ordered Mg0.25Zn0.75Se in #215, Ir_Zn defect, an ordered alloy by r²SCAN → distance from the Ir atom to its nearest neighbour, Se (charge -1) 2.46 Å, displacement of the Ir atom from the lattice site (charge -1) 0.39 Å